DFT results

* the reaction Mo((CH3)3CN)2(N(CH3)2)2* → Mo((CH3)3CN)2(N(CH3)2)* + N(CH3)2* on Si-terminated Mo5Si3(110): harmonic transition-state theory on r2SCAN+rVV10//rev-vdW-DF2 (remark: the same calculation in rev-vdW-DF2 missed its lab check on barriers; the barrier may be far too high, as the top wasn't joined to the reactant; no saddle, as the path falls straight to the products) log10 of the forward rate constant in s⁻¹ (200 °C) 8.4, log10 of the forward rate constant in s⁻¹ (300 °C) 9.0, log10 of the forward rate constant in s⁻¹ (400 °C) 9.4, log10 of the backward rate constant in s⁻¹ (300 °C, per site at unit coverages) -2.1, log10 of the reaction probability per collision from the gas (300 °C) 0.0
* bare β-Ga2O3(010), reacted HCOOH (split into CHO2 (on Ga) and H (on O)), coverage 0.73 per nm²: r2SCAN on r2SCAN+rVV10 geometries (remark: the surface is metastable, as it has a lower form; other products may be lower) shift of the vacuum level by the adsorbate (relative to the adsorbate-free surface) -0.63 eV
* unmodified GaN (10-10) surface, ordered monolayer of the thiol C4H10S (R-SH → RS* + H*, R = butyl, H* on a surface anion), 4.06 molecules per nm², 2 per cell: rev-vdW-DF2 (remark: this kind of calculation missed its lab check; such changes were mostly too negative) change in work function on coating (the step in the vacuum level, with no band bending) -0.87 eV
* reaction AlH(N(CH3)3)* → AlH* + N(CH3)3* on Al/Cu-terminated η2-CuAl(001) (axes b < c < a): r2SCAN+rVV10//rev-vdW-DF2 (remark: this method puts whole depositions too far uphill) reaction energy (each species adsorbed separately) -0.07 eV
* amorphous multicomponent oxide with In, Ga and Zn cations in a mole ratio of 1:1:4, O atom (bonded to 1 In, 1 Ga and 2 Zn; 3.71 Å from the defect) at an O vacancy with one H 3.0 Å away (charge -1; as H on metal; the missing O was bonded to 1 In and 2 Zn; the metals nearest to the vacant site are In at 1.5 Å, Zn at 1.7 Å, Zn at 2.6 Å, Ga at 3.1 Å and Zn at 3.1 Å): LAK on r2SCAN geometries (remark: such values missed their lab check; a learned potential made the glass; metals trap two of the electrons, and in HSE06 such forms are almost never as stable as charge +1; the sign means little, as η is near 1) quadrupole coupling C_Q of ¹⁷O -2.79 MHz
* amorphous Si3N4 substrate covered with NH2 at 4.3 per nm² and NH at 4.3 per nm², etch step (*N)SiF3 + HF(g) + H2O(g) → *NH + H2O(g) + SiF4(g) (HF breaking the last Si-N back bond, with H2O as the proton's relay; once the site has reacted with 2 HF), at the Si that starts bonded to F at 1.58, F at 1.58, F at 1.58 and N at 1.67 Å, whose 1.67 Å bond breaks, 1.16 nm² cell: r2SCAN+rVV10 (remark: not checked against measurements; its edge-sharing tetrahedra may be unusually reactive; one patch of a glass that a learned potential made; one site of one small amorphous model; the surface is metastable, as it has a lower form) reaction energy (from the separated reactants to the separated products) -0.14 eV, reaction energy (from the separated reactants to the adsorbed products, before desorption) -1.06 eV, desorption energy of both gaseous products 0.93 eV
* Nb2N (P-31m, #162), migration of the Ge interstitial: PBEsol on r2SCAN geometries (remark: not checked against measurements; a lower, disordered structure isn't counted) migration barrier (within the (001) plane) 1.88 eV, migration barrier (in all three dimensions) 3.01 eV, solution energy at the highest saddle (against bulk Ge) 6.00 eV, energy of the true interstitial above the lowest form, where it takes a host atom's site 0.55 eV, migration barrier as a true interstitial, never resting on a host atom's site 1.34 eV
* amorphous In-Zn oxide (In:Zn = 1:1), In atom (neighbours O at 2.10, 2.15, 2.18, 2.24 and 2.62 Å; H at 1.82 Å; nearest metal In at 3.26 Å; 1.82 Å from the defect) at an O vacancy holding one H (charge -1; as H on metal; the missing O was bonded to 1 In and 3 Zn; nearest metals Zn at 2.2 Å, Zn at 2.2 Å, Zn at 2.2 Å, In at 2.3 Å and Zn at 2.7 Å): HSE06 on r2SCAN geometries (remark: such values missed their lab check, which had only other elements; a learned potential made the glass; it may ionize in a larger cell; metals trap two of the electrons, and in HSE06 such forms are almost never as stable as charge +1) quadrupole coupling C_Q of ¹¹⁵In -168 MHz, field-gradient asymmetry η 0.66
* gas-phase dissociative ionization e⁻ + TiH(iPr)3 → Ti(iPr)3 + H⁺ + 2 e⁻: r2SCAN-D4//ωB97X-D3(BJ) (remark: not checked against measurements) thermochemical threshold energy at 0 K 16.49 eV
* C-type Sc2O3, vacancy on the O sublattice, net spin 0 μB at charge 0 and 1 μB at charge -1: DD-r2SCAN (remark: such values missed their lab check) relaxation energy (charge 0, from the geometry of charge -1) 0.85 eV, Huang Rhys factor (charge 0, from the geometry of charge -1) 15, effective phonon energy (charge 0, along the 0/-1 configuration coordinate) 46 meV, relaxation energy (charge -1, from the geometry of charge 0) 0.72 eV, Huang Rhys factor (charge -1, from the geometry of charge 0) 14, effective phonon energy (charge -1, along the 0/-1 configuration coordinate) 42 meV
* alpha-quartz SiO2 (P3221, #154), Zr replacing Si neighboring Hf replacing Si, charge +1, spin 1/2, about C1 symmetry, nucleus: Hf with 4 O at 1.90 to 2.08 Å, part of the defect, 2.08 Å from the atom with the most spin: DFT-HSE06 net spin on the atom (in its Voronoi cell) -0.003 electrons, net s spin on the atom (in its PAW sphere) -0.001 electrons, net p spin on the atom (in its PAW sphere) 0.001 electrons, net d spin on the atom (in its PAW sphere) -0.009 electrons
* diamond-cubic Ge (Fd-3m, #227), Y on a lattice site, at the measured lattice, charge 0, spin 1/2, about C3v symmetry, nucleus: Ge with 4 Ge at 2.45 to 2.48 Å, 4.35 Å from the atom with the most spin, mean of 3 alike: PBEsol on HSE06 geometries (remark: this charge is never the stable one; probably depends on the cell's size; sensitive to the k-mesh) net spin on the atom (in its Voronoi cell) 0.023 electrons